MACE-MPA-0 (machine-learned potential) predicts that Hf2SnSrO6 in No. 146 has a shear modulus (Hill average) of 26.74 GPa, a Young's modulus (Hill average) of 68.89 GPa, an elastic constant C11 of 161.8 GPa, an elastic constant C12 of 80.41 GPa, an elastic constant C13 of 37.84 GPa and an elastic constant C33 of 34.14 GPa. r²SCAN gives TiMn2ZnO6 in No. 146 a shear modulus (Hill average) of 67.72 GPa, a Young's modulus (Hill average) of 180.6 GPa, an elastic constant C11 of 329.7 GPa, an elastic constant C12 of 147.8 GPa, an elastic constant C13 of 110.4 GPa and an elastic constant C33 of 252.1 GPa. GFN1-xTB (tight binding) gives InTi4CN2 in No. 187 a shear modulus (Hill average) of 136.7 GPa, a Young's modulus (Hill average) of 345.7 GPa, an elastic constant C11 of 423.7 GPa, an elastic constant C12 of 151.1 GPa, an elastic constant C13 of 138.8 GPa and an elastic constant C33 of 497.8 GPa. PET-MAD-S 1.6 (machine-learned potential) predicts that MgPb3S2Se2 in R3m has a shear modulus (Hill average) of 26.62 GPa, a Young's modulus (Hill average) of 68.88 GPa, an elastic constant C11 of 83.21 GPa, an elastic constant C12 of 37.31 GPa, an elastic constant C13 of 43.11 GPa and an elastic constant C33 of 88.20 GPa. MACE-MPA-0 (machine-learned potential) predicts that Sn2RbTlO3 in No. 166 has a shear modulus (Hill average) of 12.05 GPa, a Young's modulus (Hill average) of 29.63 GPa, an elastic constant C11 of 64.35 GPa, an elastic constant C12 of 13.31 GPa, an elastic constant C13 of 1.39 GPa and an elastic constant C33 of 24.89 GPa. MACE-MPA-0 (machine-learned potential) predicts that Sn2Pd3Co5Sr4Ge6 in No. 42 has a shear modulus (Hill average) of 30.43 GPa, a Young's modulus (Hill average) of 81.13 GPa, a Poisson's ratio (Hill average) of 0.333, a longitudinal speed of sound in a polycrystal of 4.139 km/s, a transverse speed of sound in a polycrystal of 2.071 km/s and an elastic Debye temperature of 258.5 K. GGA-PBEsol predicts that GaAlCs2S4 in No. 5 has a shear modulus (Hill average) of 5.07 GPa, a Young's modulus (Hill average) of 13.60 GPa, a Poisson's ratio (Hill average) of 0.342, a longitudinal speed of sound in a polycrystal of 2.650 km/s and a transverse speed of sound in a polycrystal of 1.300 km/s. PET-OMat-S (machine-learned potential) predicts that Co5V4Nb in No. 123 has a shear modulus (Hill average) of 64.29 GPa, a Young's modulus (Hill average) of 174.6 GPa, an elastic constant C11 of 311.3 GPa, an elastic constant C12 of 115.9 GPa, an elastic constant C13 of 175.2 GPa and an elastic constant C33 of 296.0 GPa. In experiments on KTaO3 (Pm-3m), the shear modulus is 124 GPa, the Young's modulus is 316 GPa, the C11 is 393.6 GPa, the C12 is 103 GPa (cubic, single crystal, 298 K) and the C44 is 107.1 GPa. r²SCAN predicts that cubic perovskite potassium tantalum oxide (initialized in Pm-3m symmetry) has a shear modulus (Hill average) of 135.0 GPa, a Young's modulus (Hill average) of 333.6 GPa, an elastic constant C11 of 462.9 GPa, an elastic constant C12 of 84.03 GPa and an elastic constant C44 of 107.3 GPa. PET-OMAD-S (machine-learned potential) gives Hf5P4 in I4/m a shear modulus (Hill average) of 39.21 GPa, a Young's modulus (Hill average) of 105.6 GPa, an elastic constant C11 of 160.1 GPa, an elastic constant C12 of 124.4 GPa, an elastic constant C13 of 71.51 GPa and an elastic constant C33 of 176.6 GPa. MACE-MPA-0+D3(BJ) (machine-learned potential) gives AlYB2O6 in No. 148 a shear modulus (Hill average) of 81.18 GPa, a Young's modulus (Hill average) of 210.7 GPa, an elastic constant C11 of 369.6 GPa, an elastic constant C12 of 129.2 GPa, an elastic constant C13 of 101.2 GPa and an elastic constant C33 of 219.3 GPa. r²SCAN gives KYO2 in P63/mmc (at 10 GPa) a shear modulus (Hill average) of 66.73 GPa, a Young's modulus (Hill average) of 171.3 GPa, an elastic constant C11 of 253.2 GPa, an elastic constant C12 of 95.36 GPa and an elastic constant C13 of 74.55 GPa. PET-OMat-S (machine-learned potential) predicts that FeMoSe4 in P2/c has a shear modulus (Hill average) of 63.44 GPa, a Young's modulus (Hill average) of 156.2 GPa, a Poisson's ratio (Hill average) of 0.231, a longitudinal speed of sound in a polycrystal of 5.096 km/s, a transverse speed of sound in a polycrystal of 3.015 km/s and an elastic Debye temperature of 375.6 K. EAM (force field) predicts that MoAg2 in Immm has a shear modulus (Hill average) of 33.52 GPa, a Young's modulus (Hill average) of 91.91 GPa, a Poisson's ratio (Hill average) of 0.371, a longitudinal speed of sound in a polycrystal of 4.051 km/s, a transverse speed of sound in a polycrystal of 1.834 km/s and an elastic Debye temperature of 238.0 K. Measurements on MoC (phase not stated) find a Poisson's ratio of 0.2038 (298 K, sample density 7.60 g/cm3, not fully dense). MACE-MPA-0 (machine-learned potential) gives cubic molybdenum monocarbide a shear modulus (Hill average) of 130.5 GPa, a Young's modulus (Hill average) of 347.3 GPa, an energy relative to the WC type structure of 251.2 meV/atom, a Poisson's ratio (Hill average) of 0.331, a longitudinal speed of sound in a polycrystal of 7.712 km/s and a transverse speed of sound in a polycrystal of 3.878 km/s. PET-OMat-S (machine-learned potential) predicts that Sn6In6P2N in C2/m has a shear modulus (Hill average) of 7.56 GPa, a Young's modulus (Hill average) of 21.31 GPa, a Poisson's ratio (Hill average) of 0.408, a longitudinal speed of sound in a polycrystal of 2.760 km/s, a transverse speed of sound in a polycrystal of 1.086 km/s and an elastic Debye temperature of 124.5 K. PET-OMat-S (machine-learned potential) gives ScPrSb in No. 139 a shear modulus (Hill average) of 32.92 GPa, a Young's modulus (Hill average) of 84.08 GPa, an elastic constant C11 of 95.73 GPa, an elastic constant C12 of 48.34 GPa, an elastic constant C13 of 41.54 GPa and an elastic constant C33 of 111.7 GPa. rVV10 gives IrSeBr in Pmmn a shear modulus (Hill average) of 26.98 GPa, a Young's modulus (Hill average) of 66.50 GPa and a Poisson's ratio (Hill average) of 0.232. PET-OMAD-S (machine-learned potential) predicts that Si4CSn2Ge in No. 1 (remark: doubtful: it relaxed to a cell whose proportions differ from the given one's by over 8%) has a shear modulus (Hill average) of 21.17 GPa, a Young's modulus (Hill average) of 56.94 GPa, a highest zone-centre vibration of the computed cell of 815.1 cm⁻¹, an energy relative to the Cm order with 100% unlike pairs of -82.62 meV/atom, a Poisson's ratio (Hill average) of 0.345 and a longitudinal speed of sound in a polycrystal of 4.394 km/s. r²SCAN gives Zn3PbHg2S6 in P1 a shear modulus (Hill average) of 15.03 GPa, a Young's modulus (Hill average) of 41.66 GPa, a Poisson's ratio (Hill average) of 0.386, a longitudinal speed of sound in a polycrystal of 3.730 km/s and a transverse speed of sound in a polycrystal of 1.607 km/s. SevenNet-l3i5 (machine-learned potential) gives Cu3PtNi in No. 44 a shear modulus (Hill average) of 50.36 GPa, a Young's modulus (Hill average) of 137.8 GPa, a Poisson's ratio (Hill average) of 0.368, a longitudinal speed of sound in a polycrystal of 4.528 km/s, a transverse speed of sound in a polycrystal of 2.066 km/s and an elastic Debye temperature of 298.6 K. PET-OMat-S (machine-learned potential) gives Ni2Co3Fe in No. 38 a shear modulus (Hill average) of 93.82 GPa, a Young's modulus (Hill average) of 206.1 GPa, a Poisson's ratio (Hill average) of 0.099, a longitudinal speed of sound in a polycrystal of 4.818 km/s, a transverse speed of sound in a polycrystal of 3.215 km/s and an elastic Debye temperature of 475.2 K. MACE-MPA-0 (machine-learned potential) predicts that Ga6NiSr in No. 123 (cell parameters taken from CaNiGa6) has a shear modulus (Hill average) of 36.98 GPa, a Young's modulus (Hill average) of 95.21 GPa, an elastic constant C11 of 125.1 GPa, an elastic constant C12 of 39.33 GPa, an elastic constant C13 of 53.17 GPa and an elastic constant C33 of 131.7 GPa. GGA-PBEsol gives RbO4Cl in No. 137 a shear modulus (Hill average) of 4.78 GPa, a Young's modulus (Hill average) of 12.95 GPa, an elastic constant C11 of 28.03 GPa, an elastic constant C12 of 9.89 GPa and an elastic constant C13 of 5.43 GPa. SevenNet-l3i5 (machine-learned potential) gives InAg4Sc5 in No. 123 a shear modulus (Hill average) of 18.82 GPa, a Young's modulus (Hill average) of 51.71 GPa, an elastic constant C11 of 82.69 GPa, an elastic constant C12 of 56.86 GPa, an elastic constant C13 of 63.43 GPa and an elastic constant C33 of 81.73 GPa. PET-OMat-S (machine-learned potential) predicts that AgCu8 in P-31m has a shear modulus (Hill average) of 40.07 GPa, a Young's modulus (Hill average) of 109.2 GPa, an energy relative to the I4/mmm structure of 9.69 meV/atom, a Poisson's ratio (Hill average) of 0.363, a longitudinal speed of sound in a polycrystal of 4.522 km/s and a transverse speed of sound in a polycrystal of 2.099 km/s. MACE-MPA-0 (machine-learned potential) predicts that Cd2Mg5Ba in No. 71 has a shear modulus (Hill average) of 15.65 GPa, a Young's modulus (Hill average) of 39.72 GPa, a Poisson's ratio (Hill average) of 0.269, a longitudinal speed of sound in a polycrystal of 3.690 km/s, a transverse speed of sound in a polycrystal of 2.074 km/s and an elastic Debye temperature of 227.3 K. SevenNet-0+D3(BJ) (machine-learned potential) predicts that ordered GaTe0.25Se0.75 in No. 160 has a shear modulus (Hill average) of 15.07 GPa, a Young's modulus (Hill average) of 38.69 GPa, a highest zone-centre vibration of the computed cell of 277.6 cm⁻¹, an energy relative to the Pm order of -7.894 meV/atom and a Poisson's ratio (Hill average) of 0.284. PET-OMat-S (machine-learned potential) gives PdCa8 in No. 225 a shear modulus (Hill average) of 8.72 GPa, a Young's modulus (Hill average) of 22.64 GPa, an elastic constant C11 of 27.01 GPa, an elastic constant C12 of 14.47 GPa, an elastic constant C44 of 10.89 GPa and a Poisson's ratio (Hill average) of 0.298. EAM (force field) gives Fe3Ni4Co in No. 139 a shear modulus (Hill average) of 58.55 GPa, a Young's modulus (Hill average) of 155.3 GPa, a highest zone-centre vibration of the computed cell of 306.6 cm⁻¹, a Poisson's ratio (Hill average) of 0.327, a longitudinal speed of sound in a polycrystal of 5.163 km/s and a transverse speed of sound in a polycrystal of 2.620 km/s. PET-OMAD-S+D3(BJ) (machine-learned potential) predicts that In4Sb2Se9 in No. 8 has a shear modulus (Hill average) of 22.61 GPa, a Young's modulus (Hill average) of 58.69 GPa and a Poisson's ratio (Hill average) of 0.298. PET-OMAD-S (machine-learned potential) gives SnCdSTe in No. 10 a shear modulus (Hill average) of 27.43 GPa, a Young's modulus (Hill average) of 70.33 GPa, a Poisson's ratio (Hill average) of 0.282, a longitudinal speed of sound in a polycrystal of 3.731 km/s, a transverse speed of sound in a polycrystal of 2.055 km/s and an elastic Debye temperature of 233.3 K.